Simulation summary

PBE0, of the electrons alone, at long wavelengths predicts that Cs2Er2WO4(AsO4)2 [P212121] has a refraction index of 1.662 and a birefringence Δn of 0.004.
r2SCAN, of the electrons alone, at long wavelengths predicts that LiAg2SbSeS3 [Pmn21] has a refraction index of 2.561 and a birefringence Δn of 0.196.
HSE06, on the structure from r2SCAN+U+rVV10, of the electrons alone, at long wavelengths predicts that CuTiF6 (copper(II) hexafluorotitanate) [P2/c] has a refraction index of 1.602 and a birefringence Δn of 0.032.
HSE06, on the structure from r2SCAN+U, of the electrons alone, at long wavelengths predicts that Cr2O3 [R-3c] has a refraction index of 2.293 and a birefringence Δn of 0.039. In experiments on it, the refractive index is 2.5 (at 589.3 nm, 293 K).
HSE06, on the structure from r2SCAN+U, of the electrons alone, at long wavelengths gives NiSrBa3O5 [P4/nmm] a refraction index of 1.946 and a birefringence Δn of 0.014.
r2SCAN, of the electrons alone, at long wavelengths gives Na3CN5 [Pm-3m] a refraction index of 1.583 and a birefringence Δn of 0.000.
r2SCAN, of the electrons alone, at long wavelengths predicts that Nb3Al5Ga6MgO24 [Cm] has a refraction index of 2.038 and a birefringence Δn of 0.452.
HSE06, on the structure from r2SCAN+U, of the electrons alone, at long wavelengths predicts that NbTi3Fe3KO12 [R3] has a refraction index of 2.389 and a birefringence Δn of 0.035.
HSE06, on the structure from r2SCAN+U, of the electrons alone, at long wavelengths gives Na6Cu3Ti2GeO12 [C2/m] a refraction index of 1.967 and a birefringence Δn of 0.402.
r2SCANh, of the electrons alone, at long wavelengths gives Lu2W3O12 (lutetium tungstate) [Pba2] a refraction index of 1.759 and a birefringence Δn of 0.042.
r2SCAN, of the electrons alone, at long wavelengths predicts that CuLa2SbSe4S [Pnma] has a refraction index of 3.639 and a birefringence Δn of 0.323.
PBE0, of the electrons alone, at long wavelengths gives CsReO4 (cesium perrhenate) [Cmc21] a refraction index of 1.527 and a birefringence Δn of 0.010.
r2SCANh, of the electrons alone, at long wavelengths predicts that Na2Zn4W4SiO16F6 [C2/m] has a refraction index of 1.886 and a birefringence Δn of 0.280.
HSEsol, of the electrons alone, at long wavelengths gives SrCN2 (strontium cyanamide) [Pnnm] a refraction index of 1.753 and a birefringence Δn of 0.288.
HSE06, on the structure from r2SCAN, of the electrons alone, at long wavelengths predicts that Hf2GdRbO6 [Cmc21] has a refraction index of 1.991 and a birefringence Δn of 0.038.
r2SCANh, of the electrons alone, at long wavelengths predicts that AcSbSe3 [P21/c] has a refraction index of 2.802 and a birefringence Δn of 0.319.
PBEsol, of the electrons alone, at long wavelengths gives Al4Na2O7 [P-1] a refraction index of 1.733 and a birefringence Δn of 0.014.
HSE06, on the structure from r2SCAN+U, of the electrons alone, at long wavelengths predicts that Ta2Ti2ZnCu2O12 [Pnnn] has a refraction index of 2.320 and a birefringence Δn of 0.067.
r2SCAN, of the electrons alone, at long wavelengths predicts that NbZrAcO6 [P-31c] has a refraction index of 2.044 and a birefringence Δn of 0.187.
r2SCANh, of the electrons alone, at long wavelengths predicts that NaCaBiTi3O3F12 [Cc] has a refraction index of 1.655 and a birefringence Δn of 0.192.
HSE06, of the electrons alone, at long wavelengths gives Bi2WO6 [Aea2] a refraction index of 2.276 and a birefringence Δn of 0.055.
HSEsol, of the electrons alone, at long wavelengths gives BaBiScHfS6 [Pc] a refraction index of 2.867 and a birefringence Δn of 0.105.
PBE0, of the electrons alone, at long wavelengths predicts that Ba3Si6O7C2N8 [P1] has a refraction index of 1.725 and a birefringence Δn of 0.146.
HSEsol, of the electrons alone, at long wavelengths predicts that Nb4Ti5Al2Li4O25 [P1] has a refraction index of 2.096 and a birefringence Δn of 0.052.
r2SCAN+U, of the electrons alone, at long wavelengths gives Mo3V2O14 [Pc] a refraction index of 2.326 and a birefringence Δn of 0.534.
r2SCAN, of the electrons alone, at long wavelengths predicts that CaTa2O6 (calcium metatantalate) [P-31m] has a refraction index of 1.992 and a birefringence Δn of 0.332.
r2SCAN, of the electrons alone, at long wavelengths predicts that HfZnF6 [R-3] has a refraction index of 1.481 and a birefringence Δn of 0.008.
HSE06, on the structure from r2SCAN+U+rVV10, of the electrons alone, at long wavelengths predicts that SrCu2O3 [Cmmm] has a refraction index of 2.151 and a birefringence Δn of 0.588.
r2SCANh, of the electrons alone, at long wavelengths gives Bi2Sn2O7 (bismuth stannate) [P212121] a refraction index of 2.161 and a birefringence Δn of 0.020.
HSE06, on the structure from r2SCAN+U, of the electrons alone, at long wavelengths gives TiCuNa2O4 [P-1] a refraction index of 1.981 and a birefringence Δn of 0.435.
HSE06, on the structure from r2SCAN+U, of the electrons alone, at long wavelengths gives Ti3O5 (trititanium pentoxide) [Cc] a refraction index of 2.452 and a birefringence Δn of 0.281. Measurements on Ti3O5 (C2/m) find a refractive index of 2.32 (at 589 nm, greatest principal value).
r2SCANh, of the electrons alone, at long wavelengths predicts that HfW2O8 (hafnium tungstate) [P213] has a refraction index of 1.784 and a birefringence Δn of 0.000.